silicon-terminated (10-11) surface of C40 NbSi2, flat and clean, termination whose top layer sits 0.50 Å above the next (Nb/Si) layer, primitive surface unit cell
functional: LAK + Boltzmann transport
remark: the same calculation in r2SCAN missed its lab check on pure metals
complement of the specularity parameter, 1 - p (0 for specular scattering): 0.603
resistivity size-effect coefficient per surface, Δρ × t, thick-film limit, average over current directions: 24.55 μΩ cm nm
one surface's contribution to (ρ − ρ0)d in a thick film with current along [1-210]: 17.41 μΩ cm nm
one surface's contribution to (ρ − ρ0)d in a thick film with current along [10-1-2]: 31.85 μΩ cm nm
diffuse fraction (1 − p) for the unrelaxed atomic positions, 0 for mirror-like reflection: 0.601
resistivity increase due to surface scattering times film thickness, per surface, for thick films with specularity set to zero: 40.72 μΩ cm nm